Tl-1212 TlSr$_{2}$CaCu$_{2}$O$_{7}$ was studied in r²SCAN, where its nearest neighbours (Cu–O) equals 1.87 Å, its nearest neighbours (Tl–O) equals 2.08 Å, its nearest neighbours (Ca–O) equals 2.43 Å and its nearest neighbours (Sr–O) equals 2.54 Å.